DFT results

Formula	Symmetry	System	Method	Result
rhombohedral Ge1 N3 Sr3	R-3	-	AFQMC on cohesion (against r²SCAN)	AFQMC correction to the cohesive energy -0.04 eV/atom
orthorhombic Hf3 Se1	Cmcm	(130) slab	r2SCAN	surface energy σ 1.49 J/m^2
orthorhombic B4 Ti3	Immm	-	r2SCAN	contribution of boron p states to the DOS at the Fermi energy 0.0347 per eV per atom of any kind
rhombohedral Se1 Ta1	R-3m	-	r²SCAN+rVV10	V/N 21.0 A^3/atom